compound; space group; method; remark; direct absorption edge (α = 1 μm⁻¹) [eV]; theoretical E_onset − E_g [eV]; direct absorption edge (α = 10 μm⁻¹) [eV]; α_direct at λ = 589 nm [per μm]; ideal PCE at 0.5 μm absorber thickness (direct transitions only) [%]
C28H24CoN6O8; P-1; r2SCAN+rVV10 shifted to the HSE06 gap; -; 3.60; 0.09; 5.57; 0.00; 1.0
AlLi4KO4; P2_1/c; r2SCAN shifted to the HSE06 gap; -; 6.26; 0.39; 6.82; 0.00; 0.0
C10H12Cl2N4O2Zn; P-1; r2SCAN+rVV10 shifted to the HSE06 gap; -; 4.22; 0.03; 4.81; 0.00; 0.0
KNbO(P2O7); P21/c; r2SCAN shifted to the HSE06 gap; -; 5.19; 0.00; 5.23; 0.00; 0.0
C14H11NO2; P-1; r2SCAN+rVV10 shifted to the HSE06 gap; -; 3.51; 0.08; 3.63; 0.00; 1.2
CdCeKBr6; P-31c; r2SCAN+U shifted to the HSE06 gap; -; 5.64; 1.39; 6.37; 0.00; 0.0
NiYRbCl6; P312; r2SCAN+U+rVV10 shifted to the HSE06 gap; -; 5.00; 0.33; 5.08; 0.00; 0.0
C24H32CdN4O14S2; P-1; r2SCAN+rVV10 shifted to the HSE06 gap; -; 4.08; 0.18; 4.22; 0.00; 0.0
SnFeLaCaO6; Pc; r2SCAN+U shifted to the HSE06 gap; -; 3.88; 0.08; 4.51; 0.00; 0.1
Pb2InTaO6; C2/m; r2SCAN shifted to the HSE06 gap; -; 3.51; 0.18; 4.41; 0.00; 1.1
CdMgCl4; C2/m; r2SCAN+rVV10 shifted to the HSE06 gap; -; 5.61; 0.23; 6.29; 0.00; 0.0
C4H14Cl2N2O; C2/c; r2SCAN+rVV10 shifted to the HSE06 gap; -; 6.87; 0.08; 7.19; 0.00; 0.0
ZrK2S4; Pbca; r2SCAN+rVV10 shifted to the HSE06 gap; -; 2.84; 0.02; 2.90; 0.00; 6.6
CrBa2KCl8; P-1; r2SCAN+U+rVV10 shifted to the HSE06 gap; -; 3.62; 0.03; 4.47; 0.00; 0.6
Sn7TiO16; Immm; r2SCAN shifted to the HSE06 gap; -; 4.13; 0.74; 4.71; 0.00; 0.0
C9H20Br5N; I-4; r2SCAN+rVV10 shifted to the HSE06 gap; -; 4.06; 0.38; 4.07; 0.00; 0.0
C18H16; C2/c; r2SCAN+rVV10 shifted to the HSE06 gap; -; 3.29; 0.34; 3.30; 0.00; 1.7
SrTe2O5; P2_1/c; r2SCAN shifted to the HSE06 gap; -; 5.08; 0.19; 5.18; 0.00; 0.0
K2S; P63/mmc; r2SCAN+rVV10 shifted to the HSE06 gap; -; 3.50; 0.26; 4.66; 0.00; 1.5
ULi4O5; I4/m; r2SCAN shifted to the HSE06 gap with spin–orbit coupling; -; 3.85; 0.23; 4.89; 0.00; 0.2
Rb5H4At; C2/m; r2SCAN+rVV10 shifted to the HSE06 gap; -; 4.11; 0.20; 4.32; 0.00; 0.0
MgGaAlF6; P312; r2SCAN shifted to the HSE06 gap; -; 6.06; 0.18; 6.08; 0.00; 0.0
C5H6N4O3; P2_1/c; r2SCAN+rVV10 shifted to the HSE06 gap; -; 3.14; 0.11; 4.28; 0.00; 2.6
CH3NdO7S; P4_1; r2SCAN+rVV10 shifted to the HSE06 gap; 4f levels left out; 6.67; 0.23; 7.47; 0.00; 0.0
Ba3NpHf2O9; P-3m1; r2SCAN shifted to the HSE06 gap; -; 4.11; 0.40; 6.44; 0.00; 0.1
BaFe2P4O14; C2/c; r2SCAN+U shifted to the HSE06 gap; -; 4.07; 0.26; 4.20; 0.00; 0.0
BiF5 (bismuth pentafluoride); C2/c; r2SCAN+rVV10 shifted to the HSE06 gap; -; 4.56; 0.38; 4.90; 0.00; 0.0
ScFr2Br5; P4/mmm; r2SCAN+rVV10 shifted to the HSE06 gap; -; 4.44; 0.37; 4.72; 0.00; 0.0
C5H9Cl5MoNO2; P2_1; r2SCAN+rVV10 shifted to the HSE06 gap; -; 4.44; 1.44; 4.79; 0.00; 0.2
NiC4O4·4H2O; C2/c; r2SCAN+U+rVV10 shifted to the HSE06 gap; -; 4.33; 0.85; 4.42; 0.00; 0.5
NiKPS4; P4_2/mnm; r2SCAN+rVV10 shifted to the HSE06 gap; -; 3.27; 0.33; 3.47; 0.00; 2.2
MnCaTeO6; P312; r2SCAN+U shifted to the HSE06 gap; -; 4.37; 0.14; 4.49; 0.00; 0.0